Computed values

Si-F cleavage by H2O(l) in Si(OH)F₂-F (3 further explicit waters, in pure water, associative path) was studied in DLPNO-CCSD(T)/CBS//B3LYP-D4 plus ωB97M-V/SMD solvation (remark: this method missed its lab check), where its Gibbs free energy of the reactant complex relative to the separated reactants at 25 °C equals 13.0 kJ mol⁻¹, its G_rel of the 1st TS (forming Si–O bond, 25 °C, zero at separated reactants) equals 27.4 kJ mol⁻¹, its relative free energy ΔG of the adduct IM1 at 25 °C (separated reactants taken as zero) equals 13.7 kJ mol⁻¹, its G(INT2, adduct) − G(separated reactants) at 25 °C equals 20.7 kJ mol⁻¹, its Gibbs free energy of TS3 (Si-F bond cleavage) relative to the separated reactants at 25 °C equals 45.3 kJ mol⁻¹ and its ΔG(separated reactants → product complex) at 25 °C equals 23.9 kJ mol⁻¹.
Within harmonic transition-state theory on optB88-vdW//rev-vdW-DF2, N₂H₄* dissociation to NH₂NH* and H* on the PhEt-covered Mo(110) surface (1.7 PhEt/nm²) (1.75 nm² cell, PhEt: ethylbenzene) (remark: the same calculation in rev-vdW-DF2 missed its lab check on clean surfaces' barriers; the search may have missed a lower arrangement of the layer) is found to have a lg(k_fwd/s⁻¹) at 200 °C of 9.8, a lg(k_fwd/s⁻¹) at 300 °C of 10.4, a lg(k_fwd/s⁻¹) at 400 °C of 10.8 and a log10 of the reverse reaction rate per site in s⁻¹ at unit coverages and 300 °C of -2.6.
An O atom (bonded to 2 Ga and 1 Zn; 3.56 Å from the defect) at interstitial H (charge -1; as H on metal; nearest metals Ga at 1.7 Å, Zn at 1.8 Å, Ga at 2.9 Å, Zn at 2.9 Å and Ga at 3.2 Å) in amorphous InGaZnO4 was studied in DFT-r2SCAN (remark: not checked against measurements; a learned potential made the glass; usually not the lowest form at this charge; without the cell's charged background, about 0.2 eV higher per unit of positive charge; with the core hole its sign may differ), where its initial-state contribution to the O 1s binding energy shift from the average over O atoms in the defect-free film equals -0.31 eV and its initial-state contribution to the O 1s binding energy shift, referenced to the same atom with no defect present equals -0.09 eV.
HF₂⁻-induced Si–Si bond breaking in water at a SiHF-Si edge position of the H-passivated Si10 cage mimicking Si(100) (3 further explicit waters, etchant at 1 mol/L, associative path) was studied in ωB97M-V/C-PCM//B3LYP-D4 (remark: this method missed its lab check; B3LYP-D4 and ωB97M-V disagree, so the saddle may be misplaced), where its activation free energy at 25 °C (largest rise from the reactants or any earlier minimum) equals 65.8 kJ mol⁻¹ and its log10 of the per-bond transition state theory rate in s⁻¹ at 25 °C in 1 M etchant equals 1.3.